We ran HSE06 on r²SCAN geometries on an O atom (bonded to 3 Ga at 1.88 to 1.96 Å) in glassy Ga₂O₃ (defect-free, melt-quenched sample 2) (remark: such values missed their lab check; a learned potential made the glass) and found that its ¹⁷O C_Q is 5.71 MHz.
When an O atom (bonded to 1 In, 1 Ga and 1 Zn; to 2 In and 1 Zn without the defect; 2.68 Å from the defect) at interstitial H (charge -1; as H on metal; nearest metals Zn at 1.9 Å, In at 1.9 Å, Ga at 2.6 Å, In at 2.8 Å and Zn at 2.8 Å) in amorphous InGaZnO_x (In/Ga/Zn molar ratio 1/3/2) is calculated with LAK on r²SCAN geometries (remark: such values missed their lab check; a learned potential made the glass; usually not the lowest form at this charge; includes a lasting rearrangement of the glass), the ¹⁷O C_Q is 5.04 MHz.